HSE06 on r2SCAN geometries run on a-InGaZnO4, In atom (bonded to 5 O; 3.28 Å from the defect) at interstitial H (charge -1; as a hydroxyl; nearest metals Zn at 2.4 Å, In at 2.6 Å, In at 2.6 Å, Zn at 2.8 Å and In at 3.2 Å) (remark: such values missed their lab check, which had only other elements; a learned potential made the glass; it may ionize in a larger cell; metals trap two of the electrons, and in HSE06 such forms are almost never as stable as charge +1; includes a lasting rearrangement of the glass) finished: indium-115 quadrupolar coupling C_Q = -113 MHz